{"formula": "alpha-cristobalite SiO2", "sg": "P41212", "case": "(001) surface, 12.4 Å film", "xc": "DFT (PBE)", "ionisation energy [eV]": 8.11, "measured": "SiO2 (amorphous): ionisation energy 9.4 eV"}